{"formula": "zinc-blende ZnS(110) surface", "sg": "F4̄3m, cubic", "case": "13.3 Å thick layer", "xc": "GGA-PBEsol", "⟨dNN⟩ [Å]": 2.288, "separation of the film's two opposite outermost atomic planes [Å]": 11.66, "closest atom–atom distance [Å]": 2.246}
{"formula": "ScGaIn₂O₆", "sg": "R3, rhombohedral", "xc": "r2SCAN meta-GGA", "formation enthalpy [eV atom⁻¹]": -2.4}
{"formula": "B2 YCu(110) surface", "case": "7.3 Å thick layer", "xc": "GGA-PBEsol", "work function Φ [eV]": 3.3}
{"formula": "PtNiGeSi", "sg": "Pm", "case": "Co substituting for Pt (next to 2 Ge, 2 Ni, 2 Pt and 4 Si), 1 in 8", "xc": "r2SCAN meta-GGA", "average DOS within approximately ±0.4 eV of the Fermi level [states/eV per atom]": 0.316}